Calculated properties

Task: estimate the DFT (r2SCAN) result for Cr<sub>2</sub>MoAsO<sub>8</sub> [Immm].
Answer: largest atomic moment 2.33 μB, magnetisation 0.00 T and lead of parallel spins over the best other order -18 meV per magnetic atom

Task: estimate the DFT (r2SCAN) result for Hf<sub>5</sub>Zr<sub>4</sub>C [P6<sub>3</sub>/mmc] (spin-unpolarized).
Answer: density 9.99 g/cm³, cohesive energy 6.39 eV/atom and states at Fermi level 1.10 per eV per atom

Q: What does r2SCAN+U give for LiMn(CO3)2 [P2/c] (element: Li)?
A: The mean binding energy of the Li is 5.29 eV per atom, the mean voltage for removing all the Li is 5.29 V, the swelling with the Li, against the emptied crystal is -4.4 %, the energy above rivals with all the Li removed is 155 meV per atom and the mean voltage of taking out all its Li is 5.29 V.

Task: estimate the DFT (r2SCAN) result for PdBe<sub>2</sub> [Fm-3m].
Answer: volume 12.6 Å³/atom

Task: estimate the DFT (r2SCAN) result for Pd<sub>5</sub>CdSb [P4/mmm].
Answer: shear modulus 45 GPa and Young's modulus 122 GPa

Task: estimate the r2SCAN+rVV10 result for InAlSb<sub>2</sub> [P-4m2].
Answer: density 5.04 g/cm³, energy above competing phases 7 meV/atom and cohesive energy 3.21 eV/atom

Task: estimate the r2SCAN+rVV10 result for Tl<sub>3</sub>AsI<sub>6</sub> [Fm-3m].
Answer: volume 42.4 Å³/atom

Task: estimate the DFT (r2SCAN) result for BaFe<sub>2</sub>SbO<sub>6</sub> [P2<sub>1</sub>/m].
Answer: density 5.10 g/cm³, energy above competing phases 92 meV/atom and cohesive energy 5.00 eV/atom

Task: estimate the DFT (r2SCAN) result for FrCs<sub>2</sub>AgAt<sub>4</sub> [I-42m].
Answer: net magnetic moment 0.00 μB/atom

Task: estimate the DFT (r2SCAN) result for Sr<sub>2</sub>AuAs [Fm-3m].
Answer: theoretical band gap 0.75 eV

Q: What does DFT (r2SCAN) give for Cu2Sb-type manganese aluminum germanide?
A: The formation energy is -0.20 eV/atom.

Task: estimate the r2SCAN+rVV10 result for manganese disulfide (MnS<sub>2</sub>) [P-3m1] (remark: the magnetic order is undecided).
Answer: net magnetic moment 1.00 μB/atom

Q: What does DFT (r2SCAN) give for Cd2TaO3(BO3) [Cmcm]?
A: The density is 6.91 g/cm³, the energy above competing phases is 135 meV/atom and the cohesive energy is 5.50 eV/atom.

Task: estimate the hybrid DFT (HSE06) result for cobalt oxide hydroxide (CoO<sub>2</sub>H) [R-3m].
Answer: theoretical band gap 4.06 eV

Q: What does DFT (r2SCAN) give for germylsodium (NaGeH<sub>3</sub>) [R3m]?
A: The formation energy is -0.01 eV/atom.

Task: estimate the DFT (r2SCAN) result for BeZrN<sub>2</sub> [I-42d].
Answer: net magnetic moment 0.00 μB/atom